DFT results

am-HfO₂ with a surface OH concentration of 6.7 per nm², surface Hf atom (bonded to 6 O, and to O of the adsorbate; 3.3 Å below the adsorbate-free surface's top heavy atom; one of 2 alike) beside intact adsorbed Ti(OMe)4, surface coverage 0.84 nm⁻² by PBEsol ΔSCF on r2SCAN+rVV10 geometries (remark: its lab check passed, but had no case like this; one small patch, and a learned potential made the glass; its calibration, in a metal, may not carry over; a bond of the surface opens; less sure for a transition metal in a compound) → Hf 4f7/2 core-level binding energy (CLBE, from the surface's pre-adsorption vacuum level, aligned to one measured peak) 20.15 eV
TiN(111), with a full layer of O in the places of the next N, and H on one O in three, Hf atom (in C12H35HfN4; bonded to 4 N, and to O of the surface) of reacted Hf(NEtMe)4 (turned into C12H35HfN4 (with H3 from the slab, on O)), coverage 0.62 per nm² by PBEsol ΔSCF on r2SCAN+rVV10 geometries (remark: its lab check passed, but had no case like this; an idealized termination; its calibration, in a metal, may not carry over; other products may be lower; less sure for a transition metal in a compound) → Hf 4f7/2 BE (vs. EF, one-point calibration to experiment) 16.77 eV